{"formula": "MnMg2LaN4", "sg": "Pmn21", "xc": "r²SCAN", "V/N [Å³/atom]": 13.8}
{"formula": "ErCaTlBr6", "sg": "P-31c", "xc": "r2SCAN+rVV10", "V/N [Å³/atom]": 35.3}
{"formula": "Au2La3N", "sg": "C2/c", "xc": "r²SCAN", "V/N [Å³/atom]": 26.1}
{"formula": "VPO5H", "sg": "P-1", "xc": "r2SCAN+U", "V/N [Å³/atom]": 10.6}